Calculated properties

With PBEsol on HSE06 geometries, we obtain for La on Hf's site next to Ta on Hf's site in HfO2 in Pca21 (charge -3, spin 1/2, about C1 symmetry, nucleus: La with 8 O at 2.23 to 2.57 Å, part of the defect, 3.59 Å from the atom with the most spin) (remark: the electron may be partly the host's own) a spin density integrated over the atom's Voronoi cell of 0.003 electrons.
Calculations on Ag on Ga's site in wurtzite GaN in P63mc (charge 0, spin 1, about Cs symmetry, nucleus: Ga with 4 N at 1.92 to 1.96 Å, 3.86 Å from the atom with the most spin, mean of 2 alike) with r²SCAN on HSE06 geometries (remark: the isotropic part lacks core polarization; in a test radical the isotropic part was over 25% off the all-electron value) yield a ⁶⁹Ga isotropic hyperfine coupling of -13.9 MHz and an axial hyperfine coupling constant b of ⁶⁹Ga (with A∥ = a + 2b) of 1.37 MHz.
Calculations on gallium vacancy near the heterointerface of pseudomorphic In0.5Ga0.5As grown on InP(001) (in In0.5Ga0.5As, 5.2 Å from interface 1, bonded to 4 As atoms) with HSE06 hybrid DFT (remark: one site in one model; the defect moves or rebonds away from this site; not converged with the cell's size; this method missed its lab check) yield a Hubbard U of the defect level, U_eff, with q = +2 as the middle charge state of -0.67 eV and a Hubbard U of the defect level, U_eff, with q = +1 as the middle charge state of 1.44 eV.
With RPBE//rev-vdW-DF2, we obtain for the conversion of adsorbed 1,3-cyclohexadiene into cyclo[CH2CHCHCHCHCH]* and H* on Rh(111) precovered with 3.0 CH2CHCH2/nm² (1.01 nm² cell, chd: 1,3-cyclohexadiene) (remark: the layer rearranges into a higher form than its reference, and a lower one may exist; the barrier may be too high, as the path starts above the reactants' lowest state; the reactant is unbound in this method, so this means little) an activation barrier relative to the adsorbed reactant of 0.53 eV.
Calculations on a C atom (bonded to H, 2 C and Co; one of 5 alike) of intact adsorbed CoCp(CO)2 on clean (-111)-oriented monoclinic ZrO2 surface (at a coverage of 0.75/nm²) with r²SCAN ΔSCF on r²SCAN+rVV10 geometries (remark: not checked against measurements) yield an initial-state part of the C 1s shift (relative to C bonded to H, 2 C and Co in gaseous CoCp(CO)2) of -0.17 eV.
Calculations on the band of the rock of CH3 bonded to Si (mixed with the antisymmetric Si-C stretch of CH3 bonded to Si; the 3rd highest in wavenumber of 3 such; one mode per cell) at the reacting site before the step O-SiMe3* + BCl3 → O-BCl2* + SiMe3Cl (earlier: SiMe3(NMe2) binds at O-H and loses NMe2 as HNMe2) on α-cristobalite SiO2(101) with 4.9 single silanols per nm² (1.6 nm² cell) with rev-vdW-DF2 (remark: such values missed their lab check in r2SCAN+rVV10) yield a harmonic vibrational wavenumber ν̃ of 678 1/cm.
Calculations on the gas-phase ligand exchange Ir(cod)Cp + AlCl3 → Ir(cod)Cl + AlCpCl2 (cod: 1,5-cyclooctadiene) with r²SCAN-D4//ωB97X-D3(BJ) (remark: not checked against measurements) yield an enthalpy of reaction at 298 K of 139.6 kJ/mol.
Calculations on the (V_Si–S_C) defect complex in 4H-SiC (minimum-energy configuration at every charge state) with r2SCAN meta-GGA (remark: the spin is unsure; its two charges lie on unlike sites or axes; not checked against measurements) yield an E(-/0) - E_VBM of 1.53 eV, a pressure coefficient of the energy separation from the VBM up to the (0/-1) level of 2 meV/GPa and a pressure dependence of the (0/-1) level depth below E_C, d(E_C − E_T)/dP of 1 meV/GPa.
With r²SCAN+rVV10//rev-vdW-DF2, we obtain for decomposition of adsorbed SiI3N(CH3)2 to adsorbed N(CH3)2 and adsorbed SiI3 on Si/Ti-terminated Ti5Si3(0001) (remark: not checked against measurements; run without spin, with rev-vdW-DF2's change with spin added; the program warned about an electronic state) an energy of reaction with all species adsorbed separately of -2.79 eV.
With DFT-LDA, we obtain for wurtzite-structure ZnO with 25% of its cation sites occupied by Cd ((0001) epitaxial film, +1% biaxial strain, alloy modeled by one Zn36Cd12O48 SQS, polarization reversal of 48 formula units along the lowest path found without constraints) (remark: not checked against measurements) a polarization reversal barrier of 54.4 meV per formula unit.
Calculations on the aqueous cleavage of the Si-H bond of SiH(CH3)2-H (a cluster model of hydrogen-rich SiC or SiCO) by water (direct mechanism in pure water, no adduct, 3 extra explicit H2O) with DLPNO-CCSD(T)/CBS//B3LYP-D4 plus ωB97M-V/SMD solvation (remark: this method missed its lab check; the change with temperature is unreliable) yield a log10 of the Eyring rate constant per bond (s⁻¹) in pure water at 80 °C of -12.8 and a log10 of the Eyring rate constant per bond (s⁻¹) in pure water at 160 °C of -9.6.
With ωB97M-V//ωB97X-D3(BJ), we obtain for an intermediate complex in the ligand exchange Mo(CH2CHCH2)4 + AlCl3 → Mo(CH2CHCH2)3Cl + Al(CH2CHCH2)Cl2 in the gas phase (2S+1 = 1, both reactant-side and product-side bonds present) (remark: not checked against measurements) a H(298 K) − ΣH(free reactants, 298 K) of -38.3 kJ/mol.
With HSE06 hybrid DFT, we obtain for an O vacancy with 2 N in place of 2 O beside it near the interface of orthorhombic Hf0.5Zr0.5O2(100) on amorphous SiO2 (in orthorhombic Hf0.5Zr0.5O2, 0.7 Å from interface 1) (remark: one site in one model; shallow levels aren't counted; involves a charge at which two N have bonded as N2 or its anion; the defect moves or rebonds away from this site; includes a wider rearrangement of the stack; its depth differs with its charge) a most stable charge state for E_F at the valence band maximum of orthorhombic Hf0.5Zr0.5O2 of 6 e and a lowest-formation-energy charge state at the CBM of orthorhombic Hf0.5Zr0.5O2 of 0.00 e.
With r²SCAN+rVV10, we obtain for a bilayer of HfSSe (Se-Hf-S from the bottom) on HfSSe (S-Hf-Se from the bottom) with its upper layer shifted 5/12 of the cell's long diagonal from AbC CaB stacking (AbC AbC at 1/3, with sites lettered bottom first and anions capitalized) (remark: not checked against measurements) a total energy relative to the AbC AbC-stacked bilayer of 11.79 meV per unit cell and an interlayer spacing d (between the facing atomic planes) of 3.202 Å.
Calculations on the reaction Al(dmap)I2* → Al(dmap)I* + I* on Al/Ni-terminated NiAl(110) (dmap: 1-dimethylamino-2-propoxide) with rev-vdW-DF2 (remark: the barrier may be too low, as DFT didn't follow the whole path) yield a breaking Al-I bond distance at the TS of 3.64 Å, a magnitude of the imaginary vibrational wavenumber at the saddle point, slab kept rigid of 10 1/cm, a q_ads(TS), net Bader charge of -0.44 e and a ZPE correction to the forward barrier of -0.01 eV.
Calculations on SiCl4 adsorbed on Si-terminated Mo3Si(110) precovered with 16.3 O per nm² (lateral cell area: 1.35 nm²) with rev-vdW-DF2 (remark: the surface itself rearranges; the layer rearranges into a lower form than its reference; the search may have missed a lower arrangement of the layer; may include a further rebuilding of the surface) yield a max. Cl-Si bond length (adsorbate) of 2.05 Å.